Crystal  Symmetry  System  Method  Remark  Result
Ba2LaRuO6  P-1, no. 2  neutral La antisite on the Ba site (La_{Ba}), 30-atom cell, from the pure elements  vdW-DF  not the ground state; doubtful: it includes the strain energy of another functional's geometry  formation energy -1.47 eV
(110) V5Mo4Rh surface  P4/mmm, no. 123  4.3 Å film  MACE-MPA-0 (machine-learned potential)  -  surface energy 2.40 J/m²
(110) Au3Ag2Sn2 surface  C2/m, no. 12  7.6 Å film  HSE  -  calculated band gap 0.00 eV
Hg3Zn2Se5  Cm, no. 8  neutral Hg vacancy (V_{Hg}) (site 2 of 3), 30-atom cell, from the pure elements  LDA  doubtful: it includes the strain energy of another functional's geometry  formation energy 2.36 eV
MgPtAl5  P4/mmm, no. 123  neutral Al vacancy (V_{Al}) (12-fold site), 28-atom cell  r²SCAN  -  mean outward shift of the defect site's first shell of neighbours -0.027 Å; largest shift of a host atom 0.083 Å
(110) TiNiAl2 surface  P4/mmm, no. 123  10.0 Å film  HSE  -  work function 4.50 eV
(100) MgZn3O4 surface  Cmcm, no. 63  7.8 Å film  r2SCAN+rVV10  -  surface energy 3.22 J/m²
Sr5MgIn4  -  (110)-oriented slab, about 9 Å thick, with Hg for the outermost In  GGA-PBEsol  doubtful  density of states within about 0.2 eV of the Fermi level 0.746 states/eV per atom
(010) rubidium metavanadate surface  Pbcm, no. 57  22.6 Å film  r²SCAN  -  surface energy 0.26 J/m²
NbVMn2  P4/mmm, no. 123  Mg on the Mn site (Mg_{Mn}), 25% Mg  revTPSS  -  density of states within about 0.4 eV of the Fermi level 0.747 states/eV per atom
A15 V3Sn  Pm-3n  -  HSE  -  density of states within about 0.4 eV of the Fermi level 0.888 states/eV per atom
Zn2InAl2  -  (100)-oriented slab, about 10 Å thick (on the ordered crystal's own axes), with Tl for the outermost In  r²SCAN  -  calculated band gap 0.00 eV